| formula | symmetry | system | method | remark | ΔE_sub [eV] |
|---|---|---|---|---|---|
| copper zinc silicon sulfide | Pmn21 | I incorporated on the S sublattice (site 2 of 3), substitution level 1/16 | BEEF-vdW | doubtful: it includes the strain energy of another functional's geometry | 2.64 |
| GaAg3Au3 | P63/m | Pb incorporated on the Ga sublattice, substitution level 1/4 | r2SCAN+SOC | doubtful: it includes the strain energy of another functional's geometry | 0.69 |
| In6Ga | C2/m | Si substituting for In (next to 2 Ga and 10 In), 1 in 24 | hybrid DFT (HSE06) | doubtful | 1.11 |
| Zr7Hf2 | P-62m | Nb incorporated on the Hf sublattice, substitution level 1/6 | hybrid DFT (HSE06) | - | 0.43 |